First-principles data

We ran r²SCAN+rVV10 on polar orthorhombic (Pca21) ZrO2 with Gd on 12.5% of the cation sites and compensating vacancies on 3.12% of the O sites (clamped to the polar phase's (001) plane at -2% biaxial strain, in its own lowest orientation, one quasi-random Zr28Gd4O62 cell) and found that its Q_Bader(Gd), mean is 2.21 e, its Q_Bader(Zr), mean is 2.67 e and its Q_Bader(O), mean is -1.35 e.

We ran hybrid DFT (HSE06) on the (Zr_Y + V_O) complex in bixbyite Y2O3 (charge 0, spin 1/2, on the Y site with 6 O at a mean 2.28 Å, about C1 symmetry, nucleus: O with 1 Zr at 2.09 Å and 3 Y at 2.28 to 2.34 Å, 2.09 Å from the atom with the most spin) and found that its Fermi contact hyperfine coupling a_iso of ¹⁷O is -2.92 MHz, its ¹⁷O anisotropic HFCC A_aniso (A∥ = A_iso + 2A_aniso) is -3.97 MHz, its e²qQ/h for ¹⁷O is -0.73 MHz, its η is 0.58, its net unpaired spin inside the atomic Voronoi polyhedron is 0.047 electrons and its p-projected spin magnetization within the atom's PAW sphere is 0.013 electrons.

We ran r²SCAN ΔSCF on r²SCAN+rVV10 geometries on an S atom (bonded to 2 O, and to Mo of the surface) of intact adsorbed SO2 on bare Mo(110) (coverage 0.89 per nm²) (remark: at best metastable, as a reacted form is lower) and found that its EB(S 2p3/2) (EF = 0, calibrated to one experimental line) is 164.25 eV.

We ran DD-PBE0 on HSE06 geometries on Cl on O's site next to Li on Ga's site in β-Ga2O3 (C2/m) (charge +1, spin 1, on the Ga site with 4 O at a mean 1.84 Å and the O site with 3 Ga at a mean 1.91 Å, about Cs symmetry, nucleus: Cl with 1 Li at 2.24 Å and 2 Ga at 2.35 Å, part of the defect, 3.01 Å from the atom with the most spin) and found that its ³⁵Cl nuclear quadrupole coupling constant e²qQ/h is 15.6 MHz and its net unpaired spin inside the atomic Voronoi polyhedron is 0.021 electrons.

When a Ga atom (bonded to 3 N at 1.86 to 1.87 Å; 2.4 Å from the defect's centre; 6.0 Å into the GaN from the interface at the Ga face (0001) of GaN) at an N vacancy (charge +3; 6.2 Å into the GaN from the interface at the N face (000-1) of GaN) in a stack of fully strained Al0.25Ga0.75N epilayer on GaN(0001) is calculated with PBEsol ΔSCF on HSE06 geometries (remark: atoms' shifts narrowly missed their lab check; one small model of the interface; the alloy is an ordered stand-in; a final state kept from drawing electrons into an empty level), the EB(Ga 2p) − ⟨EB⟩(Ga 2p inside defect-free GaN) is 1.70 eV, the initial-state contribution to the Ga 2p core-level shift relative to the mean line position inside defect-free GaN is 1.92 eV and the contribution of final-state effects to the gallium 2p XPS peak shift from the mean position inside the GaN without the defect is -0.22 eV.

We ran hybrid DFT (HSE06) on hydrogen interstitial (H_i) in a-In-Ga-Zn-O with In:Ga:Zn = 3:2:1 (sample #3 (174 atoms), Fermi level at the CBM, relative to ½H2) (remark: a learned potential made the glass; not checked against measurements; includes a lasting rearrangement of the glass) and found that its lowest formation energy over all sites for a hydroxyl next to two trapped electrons at charge -1 is 0.53 eV.

We ran optB88-vdW//rev-vdW-DF2 on RhF6 adsorbed on F-precovered Rh(111) with 9.9 F atoms per nm² (1.01 nm² surface supercell) (remark: the same calculation in rev-vdW-DF2 missed its lab check on clean surfaces) and found that its energy of adsorption (negative = exothermic) is -2.74 eV and its coverage-induced change in adsorption energy from the clean surface (positive if weaker) is 1.57 eV.

We ran HSE06-D3(BJ)//r²SCAN+rVV10 on the reaction AlCl3(PMe3)2* + 3 H* (on O) → Al vacancy holding 3 H + AlCl3(PMe3)2(g) at a top Al atom (originally bonded to 3 O) on pristine amorphous Al2O3 surface (surface unit cell of 1.11 nm²) (remark: not checked against measurements; a state may be metastable; crowded by its periodic images; one patch of a glass that a learned potential made) and found that its E_des(etch product) is 2.17 eV.